According to ωB97M-V//ωB97X-D3(BJ), the gas-phase dissociative electron attachment e⁻ + SiH2(NEt2)2 → SiH(NEt2)2 + H⁻ (remark: not checked against measurements) has a thermochemical threshold E_th(0 K) of 3.22 eV. At the r²SCAN-D4//ωB97X-D3(BJ) level, the gas-phase dissociative ionization e⁻ + C5Me5H → C9H13 (SMILES CC1=C(C)C(C)=C(C)[CH]1) + CH3⁺ + 2 e⁻ (parent molecule: pentamethylcyclopentadiene) shows a thermochemical threshold E_th(0 K) of 12.63 eV. At the ωB97M-V//ωB97X-D3(BJ) level, the gas-phase electron-impact dissociative ionization e + Ir(OAc)2 → Ir(OAc)⁺ + OAc + 2e (remark: not checked against measurements) shows a thermochemical threshold E_th(0 K) of 12.73 eV. At the CCSD(T)//ωB97X-D3(BJ) level, the gas-phase dissociative ionization e⁻ + BFI2 → BFI + I⁺ + 2 e⁻ (remark: not checked against measurements) shows a thermochemical threshold E_th(0 K) of 13.58 eV. At the CCSD(T)//ωB97X-D3(BJ) level, dissociative electron attachment to gas-phase CdF2 yielding CdF⁻ + F (remark: not checked against measurements) shows a thermochemical threshold E_th(0 K) of 2.24 eV. According to r²SCAN-D4//ωB97X-D3(BJ), the gas-phase dissociative electron attachment e⁻ + Zn(MeCp)2 → Zn(MeCp)⁻ (rearranged) + MeCp (remark: not checked against measurements) has a thermochemical threshold E_th(0 K) of 0.63 eV. At the r²SCAN-D4//ωB97X-D3(BJ) level, the gas-phase ion-pair formation e⁻ + AgCl(CNMe) → Ag(CNMe)⁺ + Cl⁻ + e⁻ (CNMe: methyl isocyanide) (remark: not checked against measurements) shows a thermochemical threshold E_th(0 K) of 6.67 eV. At the CCSD(T)//ωB97X-D3(BJ) level, the gas-phase dissociative electron attachment e⁻ + GaEt2Cl → GaEtCl + C2H5⁻ (remark: not checked against measurements) shows a thermochemical threshold E_th(0 K) of 3.24 eV. At the r²SCAN-D4//ωB97X-D3(BJ) level, the gas-phase dissociative ionization e⁻ + In(OEt)3 → In(OEt)2 + OEt⁺ (rearranged) + 2 e⁻ (remark: not checked against measurements) shows a thermochemical threshold E_th(0 K) of 9.06 eV. At the PBE0-D3(BJ)//ωB97X-D3(BJ) level, the gas-phase dissociative ionization e⁻ + Et2O → OEt⁺ (rearranged) + C2H5 + 2 e⁻ (parent molecule: diethyl ether) shows a thermochemical threshold E_th(0 K) of 9.77 eV. At the B2GP-PLYP-D3(BJ)//ωB97X-D3(BJ) level, the gas-phase dissociative ionization e⁻ + RuCpH(CO) → RuCp(CO) + H⁺ + 2 e⁻ (remark: not checked against measurements) shows a thermochemical threshold E_th(0 K) of 16.60 eV. At the ωB97M-V//ωB97X-D3(BJ) level, Cl-atom loss on electron ionization of gaseous ICl3 (products: ICl2⁺ + Cl + 2 e⁻) (remark: not checked against measurements) shows a thermochemical threshold E_th(0 K) of 10.48 eV. At the B2GP-PLYP-D3(BJ)//ωB97X-D3(BJ) level, the gas-phase dissociative ionization e⁻ + GaHMe2 → GaMe2⁺ + H + 2 e⁻ (remark: not checked against measurements) shows a thermochemical threshold E_th(0 K) of 9.22 eV. At the ωB97M-V//ωB97X-D3(BJ) level, the gas-phase dissociative ionization e⁻ + SiMe2(NHtBu) → SiMe(NHtBu)⁺ + CH3 + 2 e⁻ (remark: not checked against measurements) shows a thermochemical threshold E_th(0 K) of 9.44 eV. At the r²SCAN-D4//ωB97X-D3(BJ) level, dissociative electron attachment to gas-phase CClBr2 yielding Br⁻ and CClBr (remark: not checked against measurements) shows a thermochemical threshold E_th(0 K) of -0.87 eV. At the CCSD(T)//ωB97X-D3(BJ) level, the gas-phase dissociative electron attachment e⁻ + 4-NCC6H4NH2 → C6H6N⁻ (SMILES Nc1cc[c]cc1) + CN (parent molecule: 4-aminobenzonitrile) (remark: not checked against measurements) shows a thermochemical threshold E_th(0 K) of 4.81 eV. According to CCSD(T)//ωB97X-D3(BJ), the electron-induced loss of a singly charged chlorine cation from gas-phase CF2ClI leaving neutral CF2I and 2 free electrons has a thermochemical threshold E_th(0 K) of 16.26 eV. At the r²SCAN-D4//ωB97X-D3(BJ) level, the electron-induced loss of a singly charged chlorine cation from gas-phase MgCl(SH) leaving neutral Mg(SH) and 2 free electrons (remark: not checked against measurements) shows a thermochemical threshold E_th(0 K) of 17.74 eV. According to ωB97M-V//ωB97X-D3(BJ), the gas-phase ion-pair formation e⁻ + Ir(MeCp)(CO)2 → Ir(CO)2⁻ + MeCp⁺ + e⁻ (remark: not checked against measurements; far from the other functionals; a ground state's spin is unsure) has a thermochemical threshold E_th(0 K) of 10.37 eV. According to PBE0-D3(BJ)//ωB97X-D3(BJ), the formation of the TaCl2(OH)⁺/Cl⁻ ion pair in electron collisions with free TaCl3(OH) molecules (remark: not checked against measurements) has a thermochemical threshold E_th(0 K) of 7.92 eV. According to ωB97M-V//ωB97X-D3(BJ), the gas-phase dissociative ionization e⁻ + InCl3(NCMe) → InCl2(NCMe) + Cl⁺ + 2 e⁻ (NCMe: acetonitrile) (remark: not checked against measurements) has a thermochemical threshold E_th(0 K) of 16.99 eV. According to CCSD(T)//ωB97X-D3(BJ), the electron-impact fragmentation of Sn(SH)3 gas into the positive ion Sn(SH)2⁺ and the negative ion SH⁻ (remark: not checked against measurements) has a thermochemical threshold E_th(0 K) of 7.81 eV. According to ωB97M-V//ωB97X-D3(BJ), the gas-phase dissociative electron attachment e⁻ + InMe(OtBu) → InMe⁻ + OtBu (remark: not checked against measurements) has a thermochemical threshold E_th(0 K) of 1.83 eV. According to PBE0-D3(BJ)//ωB97X-D3(BJ), the gas-phase dissociative electron attachment e⁻ + Al(O2CH)3 → Al(O2CH)2⁻ (rearranged) + O2CH (remark: not checked against measurements) has a thermochemical threshold E_th(0 K) of 4.23 eV. At the ωB97M-V//ωB97X-D3(BJ) level, the gas-phase ion-pair formation e⁻ + SnCl2(py) → SnCl2⁻ + pyridine⁺ + e⁻ (py: pyridine) (remark: not checked against measurements) shows a thermochemical threshold E_th(0 K) of 8.53 eV. According to B2GP-PLYP-D3(BJ)//ωB97X-D3(BJ), the gas-phase dissociative electron attachment e⁻ + WOCl4(OMe2) → WOCl4⁻ + Me2O (remark: not checked against measurements) has a thermochemical threshold E_th(0 K) of -2.70 eV. According to CCSD(T)//ωB97X-D3(BJ), the gas-phase dissociative electron attachment e⁻ + Hmmp → (CH3)2COH⁻ + CH2OMe (parent molecule: 1-methoxy-2-methyl-2-propanol) (remark: not checked against measurements) has a thermochemical threshold E_th(0 K) of 3.60 eV. According to B2GP-PLYP-D3(BJ)//ωB97X-D3(BJ), the gas-phase dissociative ionization e⁻ + BHMeCl → BHCl + CH3⁺ + 2 e⁻ (remark: not checked against measurements) has a thermochemical threshold E_th(0 K) of 14.20 eV. According to B2GP-PLYP-D3(BJ)//ωB97X-D3(BJ), the gas-phase dissociative electron attachment e⁻ + Ir(iPr-amd)(CO) → Ir(CO) + iPr-amd⁻ (iPr-amd: N,N'-diisopropylacetamidinato) (remark: not checked against measurements) has a thermochemical threshold E_th(0 K) of 1.97 eV. At the r²SCAN-D4//ωB97X-D3(BJ) level, the gas-phase dissociative electron attachment e⁻ + GaH2(NMe3) → GaH2⁻ + NMe3 (remark: not checked against measurements) shows a thermochemical threshold E_th(0 K) of -0.12 eV. At the CCSD(T)//ωB97X-D3(BJ) level, the gas-phase ion-pair formation e⁻ + Mn(EtCp) → Mn⁺ + EtCp⁻ + e⁻ (remark: not checked against measurements) shows a thermochemical threshold E_th(0 K) of 8.17 eV. At the B2GP-PLYP-D3(BJ)//ωB97X-D3(BJ) level, the gas-phase dissociative electron attachment e⁻ + Cu(OtBu) → Cu⁻ + OtBu (remark: not checked against measurements) shows a thermochemical threshold E_th(0 K) of 1.65 eV.